Simulation summary

gas-phase ion-pair formation e⁻ + Mg(OH)(acac) → Mg(OH)⁺ + acac⁻ + e⁻, acac: acetylacetonato / ωB97M-V//ωB97X-D3(BJ) (remark: not checked against measurements) / thermochemical threshold E$_{th}$(0 K) 9.82 eV
hydroxylated bixbyite In2O3(111), with 3.4 bridging OH per nm², C atom (in CHO2; bonded to H and 2 O) of the adsorbed product of the step OH* + HCOOH → O2CH* + H2O, coverage 0.56 per nm² / HSE06 ΔSCF on r2SCAN+rVV10 geometries (remark: not checked against measurements; the product may have lower forms; less sure, as electrons probably drifted into a level that the hole pulls down) / C 1s core-level binding energy shift ΔE$_B$ referenced to C coordinated by H and 2 O in the free HCOOH molecule -2.63 eV
reaction Ge(GeH$_3$)$_2$F-GeH$_3$ + OH⁻ (Ge-Ge cleavage, aqueous, Ge cluster model), 3 additional explicit H₂O, etchant at 1 mol L⁻¹, associative reaction path / ωB97M-V/SMD//B3LYP-D4 (remark: this method missed its lab check; ωB97M-V's barriers for Ge and SiGe are far above those from measured etch rates) / Gibbs free energy barrier at 25 °C (largest rise from the reactants or any preceding minimum) 93.8 kJ mol⁻¹ / log10 of the reaction rate per bond in 1/s from the Eyring equation at 25 °C with 1 M etchant -3.6 / decimal logarithm of the second-order Eyring rate coefficient per bond in dm³ mol⁻¹ s⁻¹ at 25 °C and infinite dilution -1.9
Si–N bond cleavage by aqueous H$_2$F$_3$⁻ in the silicon nitride cluster model Si(NH$_2$)$_2$(OH)-NH$_2$, 3 additional explicit H₂O, etchant at 1 mol L⁻¹, associative reaction path / ωB97M-V/C-PCM//B3LYP-D4 (remark: this method missed its lab check; ωB97M-V's Si-N barriers are far below those from measured etch rates) / Gibbs free energy barrier at 25 °C (largest rise from the reactants or any preceding minimum, including off-path minima) 30.0 kJ mol⁻¹ / log10 of the reaction rate per bond in 1/s from the Eyring equation at 25 °C with 1 M etchant 7.5